DFT results

HP3-SiS2, (1 1 0) surface, thickness t = 12.0 Å by PBE => valence band maximum below the vacuum level 6.77 eV
zinc-blende CdSe [F-43m], (110) surface, 8.8 Å film by PBE => valence band maximum below the vacuum level 5.72 eV; vs experimental value: CdSe (wurtzite, P63mc): ionisation energy 6.62 eV ((110) face, photothreshold)
InGaSe2 [P-3m1], sheet, 1 layer by HSE06@PBE (remark: doubtful) => valence band maximum below the vacuum level 6.49 eV
In2Ga2AlP5 [R3m], (11-20) surface, 7.9 Å film by LDA => valence band maximum below the vacuum level 5.56 eV